Simulation summary

## amorphous In-Zn oxide (In:Zn = 2:1), Zn atom (bonded to 4 O; 2.44 Å from the defect) at interstitial H (charge +1; as a hydroxyl; nearest metals Zn at 2.4 Å, In at 2.5 Å, Zn at 2.5 Å, In at 2.9 Å and Zn at 3.1 Å)
HSE06 on r2SCAN geometries results
remark: such values missed their lab check; a learned potential made the glass
⁶⁷Zn C_Q: 16.8 MHz

## amorphous indium-zinc oxide (1:5 In:Zn), Zn atom (bonded to 4 O; 3.59 Å from the defect) at interstitial H (charge +1; as a hydroxyl; nearest metals Zn at 2.4 Å, Zn at 2.5 Å, Zn at 2.5 Å, Zn at 2.6 Å and Zn at 2.6 Å)
HSE06 on r2SCAN geometries results
remark: such values missed their lab check; a learned potential made the glass; includes a lasting rearrangement of the glass
⁶⁷Zn C_Q: 12.8 MHz

## amorphous gallium-zinc oxide (1:1 Ga:Zn), Zn atom (bonded to 4 O at 1.90 to 2.06 Å), defect-free, quenched sample 8
LAK on r2SCAN geometries results
remark: such values missed their lab check; a learned potential made the glass
⁶⁷Zn C_Q: 25.3 MHz

## amorphous gallium-zinc oxide (1:5 Ga:Zn), Zn atom (bonded to 5 O; to 4 O without the defect; 3.83 Å from the defect) at an O vacancy (charge +2; the missing O was bonded to 4 Zn; nearest metals Zn at 1.6 Å, Zn at 1.9 Å, Zn at 2.2 Å, Zn at 2.5 Å and Zn at 3.1 Å)
r²SCAN results
remark: such values missed their lab check; a learned potential made the glass; includes a lasting rearrangement of the glass; the sign means little, as η is near 1
⁶⁷Zn C_Q: -16.2 MHz
electric field gradient asymmetry parameter: 0.97

## amorphous InGaZnO4 of low density (4.75 g/cm³), Zn atom (bonded to 4 O; 2.12 Å from the defect) at an O vacancy (charge +2; the missing O was bonded to 2 Ga and 2 Zn; nearest metals Ga at 1.7 Å, Zn at 2.1 Å, Ga at 2.5 Å, Zn at 2.7 Å and Ga at 3.1 Å)
LAK on r2SCAN geometries results
remark: such values missed their lab check; a learned potential made the glass; includes a lasting rearrangement of the glass
⁶⁷Zn C_Q: -10.1 MHz

## amorphous 1:1:4 indium-gallium-zinc oxide, Zn atom (bonded to 4 O at 1.89 to 2.14 Å), defect-free, quenched sample 5
r2SCAN with semicore states results
remark: such values missed their lab check; a learned potential made the glass
⁶⁷Zn C_Q: -30.7 MHz

## amorphous gallium-zinc oxide (1:2 Ga:Zn), Zn atom (bonded to 4 O; 3.92 Å from the defect) at interstitial H (charge -1; as H on metal; nearest metals Zn at 1.6 Å, Zn at 1.7 Å, Zn at 2.9 Å, Zn at 3.1 Å and Ga at 3.2 Å)
LAK on r2SCAN geometries results
remark: such values missed their lab check; a learned potential made the glass; usually not the lowest form at this charge
⁶⁷Zn C_Q: 19.6 MHz

## amorphous In-Ga-Zn oxide (In:Ga:Zn = 2:1:3), Zn atom (bonded to 4 O; 3.93 Å from the defect) at two interstitial H from a split H2 (charge 0; as one H on metal and a hydroxyl; the metals nearest to either H are Zn at 1.7 Å, Zn at 1.8 Å, Zn at 2.2 Å, In at 2.6 Å and In at 2.8 Å)
LAK on r2SCAN geometries results
remark: such values missed their lab check; a learned potential made the glass
⁶⁷Zn C_Q: 23.6 MHz

## amorphous In-Zn oxide (In:Zn = 1:2), Zn atom (bonded to 4 O; 4.00 Å from the defect) at interstitial H (charge -1; as a hydroxyl; nearest metals Zn at 2.2 Å, Zn at 2.5 Å, Zn at 2.6 Å, In at 2.8 Å and In at 2.9 Å)
HSE06 on r2SCAN geometries results
remark: such values missed their lab check; a learned potential made the glass; it may ionize in a larger cell; metals trap two of the electrons, and in HSE06 such forms are almost never as stable as charge +1; the sign means little, as η is near 1
⁶⁷Zn C_Q: 19.9 MHz

## amorphous Ga-Zn oxide (Ga:Zn = 2:1), Zn atom (bonded to 4 O at 1.93 to 2.02 Å), defect-free, quenched sample 3
LAK on r2SCAN geometries results
remark: such values missed their lab check; a learned potential made the glass
⁶⁷Zn C_Q: 24.1 MHz

## amorphous 1:3:6 indium-gallium-zinc oxide, Zn atom (bonded to 4 O; 3.08 Å from the defect) at interstitial H (charge -1; as H on metal; nearest metals Zn at 1.7 Å, Ga at 1.7 Å, Zn at 2.5 Å, Zn at 2.9 Å and Zn at 3.1 Å)
r²SCAN results
remark: such values missed their lab check; a learned potential made the glass; usually not the lowest form at this charge
⁶⁷Zn C_Q: -7.2 MHz
electric field gradient asymmetry parameter: 0.72

## amorphous In-Ga-Zn oxide (In:Ga:Zn = 3:1:1), Zn atom (bonded to 4 O; to 5 O without the defect; 2.47 Å from the defect) at an O vacancy holding one H (charge -1; as H on metal; the missing O was bonded to 2 In and 2 Zn; nearest metals Zn at 1.7 Å, Zn at 1.9 Å, In at 2.4 Å, Zn at 2.5 Å and Ga at 3.2 Å)
LAK on r2SCAN geometries results
remark: such values missed their lab check; a learned potential made the glass; it may ionize in a larger cell; metals trap two of the electrons, and in HSE06 such forms are almost never as stable as charge +1; includes a lasting rearrangement of the glass
⁶⁷Zn C_Q: 9.1 MHz

## amorphous indium-zinc oxide (1:1 In:Zn), Zn atom (neighbours O at 1.82, 1.86 and 2.00 Å; nearest metal Zn at 2.81 Å; 2.62 Å from the defect) at an O vacancy (charge +2; the missing O was bonded to 1 In and 3 Zn; nearest metals In at 1.9 Å, Zn at 2.2 Å, Zn at 2.6 Å, Zn at 3.0 Å and Zn at 3.3 Å)
HSE06 on r2SCAN geometries results
remark: such values missed their lab check; a learned potential made the glass; includes a lasting rearrangement of the glass
⁶⁷Zn C_Q: 54.6 MHz
electric field gradient asymmetry parameter: 0.71

## amorphous 1:4:1 indium-gallium-zinc oxide, Zn atom (bonded to 5 O at 1.95 to 2.42 Å), defect-free, quenched sample 6
r2SCAN with semicore states results
remark: such values missed their lab check; a learned potential made the glass
⁶⁷Zn C_Q: 20.2 MHz

## amorphous 1:2:1 indium-gallium-zinc oxide, Zn atom (neighbours O at 1.93, 2.05 and 2.31 Å; H at 1.60 Å; nearest metal Ga at 2.83 Å; 1.6 Å from the defect) at interstitial H (charge -1; as H on metal; nearest metals Zn at 1.6 Å, Zn at 1.8 Å, Zn at 2.9 Å, In at 3.3 Å and Ga at 3.5 Å)
LAK on r2SCAN geometries results
remark: such values missed their lab check; a learned potential made the glass; usually not the lowest form at this charge; includes a lasting rearrangement of the glass; the sign means little, as η is near 1
⁶⁷Zn C_Q: -28.3 MHz
electric field gradient asymmetry parameter: 0.98

## amorphous In-Ga-Zn oxide (In:Ga:Zn = 5:1:6), Zn atom (bonded to 5 O; to 4 O without the defect; 2.43 Å from the defect) at an O vacancy holding one H (charge -1; as H on metal; the missing O was bonded to 4 In; nearest metals In at 1.5 Å, In at 2.1 Å, In at 2.2 Å, In at 2.5 Å and Zn at 3.7 Å)
LAK on r2SCAN geometries results
remark: such values missed their lab check; a learned potential made the glass; it may ionize in a larger cell; metals trap two of the electrons, and in HSE06 such forms are almost never as stable as charge +1
⁶⁷Zn C_Q: -24.1 MHz

## amorphous 1:3:2 indium-gallium-zinc oxide, Zn atom (bonded to 4 O; 2.62 Å from the defect) at interstitial H (charge +1; as a hydroxyl; nearest metals Ga at 2.4 Å, Ga at 2.5 Å, Ga at 2.5 Å, Zn at 2.6 Å and In at 3.1 Å)
LAK on r2SCAN geometries results
remark: such values missed their lab check; a learned potential made the glass; the sign means little, as η is near 1
⁶⁷Zn C_Q: -14.6 MHz

## amorphous 3:1:2 indium-gallium-zinc oxide, Zn atom (bonded to 5 O; 3.06 Å from the defect) at an O vacancy holding two H (charge 0; as two H on metals; the missing O was bonded to 2 In, 1 Ga and 1 Zn; nearest metals In at 2.0 Å, In at 2.2 Å, Ga at 2.3 Å, Zn at 2.8 Å and Ga at 3.3 Å)
r²SCAN results
remark: such values missed their lab check; a learned potential made the glass; includes a lasting rearrangement of the glass
⁶⁷Zn C_Q: 12.6 MHz
electric field gradient asymmetry parameter: 0.57

## amorphous In-Ga-Zn oxide (In:Ga:Zn = 2:1:2), Zn atom (bonded to 4 O; 2.38 Å from the defect) at interstitial H (charge +1; as a hydroxyl; nearest metals Zn at 2.4 Å, In at 2.7 Å, In at 2.7 Å, In at 2.8 Å and Zn at 2.9 Å)
HSE06 on r2SCAN geometries results
remark: such values missed their lab check; a learned potential made the glass
⁶⁷Zn C_Q: 25.3 MHz

## amorphous 1:1:2 indium-gallium-zinc oxide, Zn atom (bonded to 4 O; 3.96 Å from the defect) at an O vacancy (charge 0; the missing O was bonded to 1 Ga and 3 Zn; nearest metals Ga at 1.4 Å, Zn at 1.7 Å, Zn at 1.7 Å, Zn at 2.3 Å and Zn at 3.3 Å)
r²SCAN results
remark: such values missed their lab check; a learned potential made the glass
⁶⁷Zn C_Q: -21.2 MHz
electric field gradient asymmetry parameter: 0.58